DFT results

vdW-DF2 predicts that Co substituting for Cr in Cr4NbHf (F-43m) (1/16 substitution) has a density of electronic states g(E) within roughly 0.4 eV on either side of the Fermi level of 1.068 states/eV per atom.